* Y2O2Se (space group I4/mmm): SG4 computed bandgap energy 2.10 eV
* Hf4NiGe4 (space group C2/m): r²SCAN computed bandgap energy 0.00 eV
* monoclinic Mg2ZnHgSSe3 (space group #6): r²SCAN computed bandgap energy 1.42 eV
* Mg2Cd3STe4 (space group Cm), (010) surface, 6.7 Å film: HSE06 computed bandgap energy 2.67 eV
* tetragonal CsKPdH4(100) (space group #119), 9.1 Å thick: AM05 computed bandgap energy 2.75 eV
* hexagonal Co2Sn3 (space group #194): PBEsol computed bandgap energy 0.00 eV
* trigonal CrWOs6 (space group #164): r²SCAN computed bandgap energy 0.00 eV
* rhombohedral La2Pd6Al(10-11) (space group #166), 9.6 Å thick: r²SCAN computed bandgap energy 0.00 eV
* rhombohedral SnGe3Se3Te(11-20) (space group #160), 10.1 Å thick: HSE06 computed bandgap energy 1.04 eV
* Re2S3Se (space group P-1): rev-vdW-DF2 computed bandgap energy 1.02 eV
* orthorhombic MgSi2O5(001) (space group #63), 9.6 Å thick: r2SCAN+D3(BJ)-ATM computed bandgap energy 4.14 eV
* MnRhTe, slab model of the (110) surface, ~11 Å thick, indexed on the ordered crystal's axes, outermost Mn replaced by Cd: vdW-DF2 computed bandgap energy 0.00 eV
* trigonal Ba2Ca7(10-11) (space group #162), 10.1 Å thick: PBEsol computed bandgap energy 0.00 eV
* InNiSb (space group F-43m), (110) surface, 6.6 Å film: LDA computed bandgap energy 0.00 eV
* R-Nb2O5 (space group C2/m), (010) surface, 7.6 Å film: HSE06 computed bandgap energy 4.11 eV [experiment: bulk Nb2O5 (phase not stated): band gap 3.49 eV]
* Ti2InN, slab model of the (11-20) surface, ~9 Å thick, indexed on the ordered crystal's axes, outermost In replaced by Tl: HSE06 computed bandgap energy 0.00 eV